Simulation summary

an adlayer of Cp on Si-terminated tetragonal MoSi2(112), 1.65 nm² cell
functional: rev-vdW-DF2
remark: not checked against measurements; the surface itself rearranges
adlayer formation energy per adsorbate at 5.4/nm², with gaseous CH4 and H2 as reference states: 5.81 eV